Simulation summary

Task: estimate the ωB97M-V/SMD//B3LYP-D4 with no outer waters result for aqueous [Ba(C2H4NO2)(OH)(H2O)6] (distorted dodecahedral, singlet, ligand bound by 1 carboxyl O; ligand, in any protonation state: glycinate).
Answer: HOMO level -9.721 eV, LUMO energy level (E$_{LUMO}$, potentially a diffuse state) 0.374 eV, continuum solvation energy -210.6 kJ/mol and total dipole moment 17.16 D